Simulation summary

With LC-ωPBE, we obtain for a neutral Rb interstitial in Rb3PtH5 (P4/mbm) (36-atom cell) (remark: doubtful) a total spin moment m_s of the cell of 0.250 μ_B and a largest single-site spin moment (m_max) of 0.032 μ_B. With GGA-PBEsol, we obtain for a (110) thin film of Ag1 Ir2 Mg3 (about 11 Å thick (on the ordered crystal's own axes), with Au for the outermost Ag) a mean distance to the closest neighbouring atom of 2.665 angstrom, a thickness d from the bottommost to the topmost atom of 9.262 angstrom and a nearest-neighbor distance between a substituted site and the rest of the film of 2.731 angstrom. Calculations on an Ag1 Y4 Zn1(110) slab (P4/mmm) (10.0 Å film) with r²SCAN yield a surface energy per unit area of 1.0 J/m2. Calculations on a neutral Ge vacancy in Y3AgAl3Ge2 (P31m) (27-atom cell) with r²SCAN yield a D(E) averaged from about 0.4 eV below to about 0.4 eV above E_F of 0.413 states/eV per atom. Calculations on a Cu1 Sb1 Sr1(112̄0) slab (P6₃/mmc) (6.7 Å film) with r²SCAN yield an electron affinity χ of 3.3 eV. Calculations on S1 Se1 Sn1 (P6₃mc) with rev-vdW-DF2 yield a direction-averaged hole mass m_h (harmonic mean) of 0.817 m₀. With HSE, we obtain for neutral antisite Ru on the Al sublattice (RuAl) in Al2 Ru3 Ti1 (P4/mmm) (24-atom cell) a D(E) averaged from about 0.4 eV below to about 0.4 eV above E_F of 0.384 states/eV per atom. Calculations on the neutral Rh vacancy (VRh) (site 1 of 2) in Cu1 Rh3 (I4/mmm) (32-atom cell, Cu-rich) with MACE-MPA-0 (machine-learned potential) yield a formation energy E_f of 2.0 eV.